ωB97M-V/SMD//B3LYP-D4 with no outer waters gives the aqueous conversion of [Co(HO2)(H2O2)(O2)(H2O)3] (octahedral, quintet, ligand bound by 2 O and 1 OH, protonated at O ×2 and coordinated O) to [Co(HO2)3(H2O)3] (octahedral, singlet, ligand bound by 3 O, protonated at O ×3) (balanced by liquid water; ligand, in any protonation state: peroxide) (remark: not checked against measurements; a ligand is largely a radical, so the oxidation state is only formal) a standard Gibbs free energy change at 25 °C of 35.1 kJ mol⁻¹. B2GP-PLYP-D3(BJ)//ωB97X-D3(BJ) predicts that F⁺ fragment ion production via e⁻ + SnF₂(OH)₂ → SnF(OH)₂ + F⁺ + 2e⁻ in the gas phase (remark: not checked against measurements) has a thermochemical threshold E_th(0 K) of 22.04 eV. RPA@PBEsol//r²SCAN+rVV10 gives MeNH2 adsorbed on α-quartz SiO2(0001) with 9.7 geminal silanols per nm² (adsorbed without dissociation, 0.70/nm²) (remark: the same calculation in CCSD(T)-corrected RPA+rSE missed its lab check) an adsorption energy, negative when adsorption is favourable of -0.53 eV. r²SCAN+rVV10 gives a Cl atom (in CH3Cl2Si; bonded to Si, and to Cu of the surface) of reacted SiMeCl3 (split into CH3Cl2Si (on Cu) and Cl (on Cu)) on bare Cu(111) surface (adsorbate coverage of 1.14 per nm²) (remark: other products may be lower) a Cl–Si bond length of 2.16 Å, an adsorbate–surface Cl–Cu bond length of 2.54 Å and a height h above the top non-H atom of the adsorbate-free slab of 2.6 Å. rev-vdW-DF2 predicts that pseudomorphic Cu on bare MgO(100) (remark: the same calculation in r2SCAN+rVV10 missed its lab check on wetting) has an energy cost per film atom of growing monolayer 1 from strain-free bulk metal (negative when wetting is favoured) of 1.56 eV, a layer 2 addition energy per atom, relative to the equilibrium bulk metal of -0.26 eV, a layer 3 addition energy per atom, relative to the equilibrium bulk metal of 0.14 eV, a change in surface energy on adding the first monolayer, relative to the bulk metal of 2.84 J/m² and a per-atom atomization energy of the first adsorbed monolayer, to free atoms and the bare substrate of 2.04 eV. HSE06-D3(BJ)//r²SCAN+rVV10 gives the reaction Mg(OCH3)* + F* → Mg vacancy + MgF(OCH3)(g) at a top Mg atom (originally bonded to 5 F) on MgF₂ surface with (110) orientation (surface unit cell of 1.58 nm²) (remark: not checked against measurements) a ΔE_des of the etch product of 5.99 eV. RPBE gives the (314̄1) twin boundary in hcp Ru (remark: not checked against measurements) a separation work of 4.14 J/m². LAK on r²SCAN geometries predicts that the metal atom (of those within 4 Å) whose 1s level changes most at interstitial H (charge +1) in amorphous In-Ga-O with In:Ga = 1:2 (remark: such values missed their lab check; a learned potential made the glass; some sites include a lasting rearrangement of the glass) has a magnitude of the ⁷¹Ga quadrupole coupling constant C_Q, averaged over 7 sites where the metal is Ga of 18.8 MHz, a min abs(C_Q) of ⁷¹Ga for 7 sites with Ga as that atom of 6.8 MHz, a highest gallium-71 quadrupolar coupling magnitude C_Q across 7 sites where the atom is gallium of 29.0 MHz and a 1σ scatter in the magnitude of C_Q(⁷¹Ga) over 7 sites occupied by Ga of 8.1 MHz. r²SCAN-D4/SMD//B3LYP-D4 predicts that the aqueous cleavage of the Si-Si bond of Si(SiH3)(PH2)(OH)-SiH3 (a cluster model of silicon with phosphorus) by F⁻ (extra explicit waters: 3, etchant: 1 M, mechanism: associative, path: alternative to the lowest found) (remark: this method missed its lab check) has a ΔG‡(25 °C, largest rise from reactants or any earlier minimum) of 70.8 kJ mol⁻¹. HSE06 ΔSCF on r²SCAN+rVV10 geometries predicts that a C atom (in C3H9Si; bonded to 3 H and Si; C-Si 1.87 Å) of the adsorbed product of the step SiMe3(NMe2) → SiMe3* + NMe2* on bare TiO₂ rutile (110) surface (adsorbate coverage of 0.87 per nm²) (remark: not checked against measurements; the product may have lower forms) has a C 1s core-electron binding energy (CEBE) relative to that of C with 3 H and one Si as bonded neighbours in the free Me3SiNMe2 molecule of 0.13 eV. r²SCAN-D4//PBE0-D3(BJ) predicts that the gas-phase reaction CH3CHNC(CH3)NC(CH2)CH3 → CH3C(CH2)NCCH3 + CH3CHN (remark: not checked against measurements) has a reaction enthalpy at 298 K of 304.1 kJ mol⁻¹. PBEsol predicts that o-ZrO₂ (Pca2₁, polar) ((001)-oriented film, ε = +3% (biaxial), monodomain, x1 along the long cell axis, x3 along P referenced to fluorite) (remark: not checked against measurements) has an elastic stiffness C44 of 75 GPa, an elastic stiffness C55 of 51 GPa and an elastic stiffness C66 of 82 GPa. r²SCAN predicts that an O atom (bonded to 3 Zn; 3.96 Å from the defect) at interstitial H (charge -1; as H on metal; nearest metals Ga at 1.6 Å, Zn at 2.0 Å, Zn at 2.8 Å, Zn at 2.9 Å and Zn at 3.1 Å) in amorphous Ga-Zn-O with Ga:Zn = 1:5 (remark: not checked against measurements; a learned potential made the glass; usually not the lowest form at this charge; includes a lasting rearrangement of the glass; without the cell's charged background, about 0.2 eV higher per unit of positive charge; with the core hole its sign may differ) has an O 1s BE shift (initial state only) vs. mean O BE of the defect-free film of -1.03 eV and an initial-state O 1s core-level binding energy shift relative to the same atom in the defect-free structure of 0.03 eV. B2GP-PLYP-D3(BJ)//ωB97X-D3(BJ) predicts that the gas-phase electron-impact dissociative ionization NiF(OH) + e⁻ → OH⁺ + NiF + 2e⁻ (remark: not checked against measurements) has a thermochemical threshold E_th(0 K) of 16.61 eV. HSE06 gives H interstitial in amorphous In-Zn-O (In:Zn = 2:1) (number of atoms: 168, sample index: 3, Fermi level: CBM, reference: ½H₂) (remark: a learned potential made the glass; not checked against measurements) a formation energy at the most stable site in charge state +1 of -1.93 eV, a formation energy at the most stable site in charge state -1 (hydride only at charge -1) of 0.89 eV and a most-stable-site formation energy (charge -1, OH plus two adjacent trapped electrons) of -0.27 eV. PBEsol gives Si at the Σ3 (112)[11̄0] symmetric tilt grain boundary of bcc W (areal solute density 1/0.74 nm⁻²) (remark: the same calculation in r2SCAN missed its lab check) an impurity segregation energy from substitutional solution in bulk tungsten, energetically most favourable site (negative if bound) of -0.34 eV.